Simulation summary

formula, space group, functional, incompressibility [GPa]
B₂GaO₄S₂Sr, #2, PBEsol, 84
Cl₄KNaTl₂, #10, PBEsol, 22
CsInTe₂, #119, PBEsol, 23
AgAsCaO₄, #82, MACE-MPA-0 (machine-learned potential), 45